First-principles data

barium lead tin fluoride Ba$_{2}$PbSnF$_{8}$ [P4mm] / PET-MAD-S 1.6+D3(BJ) (machine-learned potential) (remark: without LO-TO splitting) / highest-frequency Γ mode without LO–TO splitting 475 cm^-1
strontium lead hafnium oxide Sr$_{2}$PbHfO$_{6}$ [P4/mmm] / MACE-MPA-0 (machine-learned potential) (remark: without LO-TO splitting) / highest-frequency Γ mode without LO–TO splitting 714 cm^-1
CsCl-type NiBe / PBEsol (remark: without LO-TO splitting) / highest-frequency Γ mode without LO–TO splitting 501 cm^-1
Cu2ZnO4 [I41/amd] / revPBE+D3(BJ) (remark: without LO-TO splitting) / highest-frequency Γ mode without LO–TO splitting 644 cm^-1
yttrium scandium nitride YSc$_{4}$N$_{5}$ [I4/m], (110) biaxial strain, ε = +2% / PBEsol (remark: without LO-TO splitting) / highest-frequency Γ mode without LO–TO splitting 565 cm^-1
gadolinium iron indium oxide GdFeInO$_{4}$ [I4mm] / PET-OMat-S (machine-learned potential) (remark: without LO-TO splitting) / highest-frequency Γ mode without LO–TO splitting 595 cm^-1
MgTiAgTl [F-43m], on the lattice of MgHfAgTl / PBEsol (remark: without LO-TO splitting) / highest-frequency Γ mode without LO–TO splitting 233 cm^-1
SrPbTiSnO6 [Pmm2] / LDA (remark: without LO-TO splitting) / highest-frequency Γ mode without LO–TO splitting 799 cm^-1
WC-type MoN [P-6m2], -1% uniaxial strain along [1-100] / LDA (remark: without LO-TO splitting) / highest-frequency Γ mode without LO–TO splitting 534 cm^-1
NaLiPd6 [C2/m] / PET-OMat-S (machine-learned potential) (remark: without LO-TO splitting) / highest-frequency Γ mode without LO–TO splitting 342 cm^-1
tetragonal PbTiO3 [P4mm], +1.5% uniaxial strain along [110] / PBEsol (remark: without LO-TO splitting) / highest-frequency Γ mode without LO–TO splitting 630 cm^-1 [experiment: unstrained PbTiO3 (tetragonal, P4mm): highest zone-centre phonon = 794 cm⁻¹ (single crystal, A1(LO3) mode, Raman)]
SrLi$_{4}$Te$_{2}$Br$_{2}$ [P4/mmm] / SevenNet-0+D3(BJ) (machine-learned potential) (remark: without LO-TO splitting) / highest-frequency Γ mode without LO–TO splitting 345 cm^-1